Computed values

compound; case; theory; remark; shortest bond length Hf-O [Å]; longest bond length Hf-O [Å]; bond length Hf-O (to the adsorbate) [Å]
hydroxylated (-111) surface of monoclinic HfO2 with 2.3 terminal and 2.3 bridging OH groups per nm²; "surface Hf atom (bonded to 6 O, and to O of the adsorbate; 1.5 Å below the adsorbate-free surface's top heavy atom) beside the adsorbed product of the step O-H* + Hf(MeCp)2Me(OMe) → O-Hf(MeCp)2(OMe)* + CH4, areal coverage of 0.76 per square nanometer"; r2SCAN+rVV10; the product may have lower forms; 2.08; 2.25; 2.24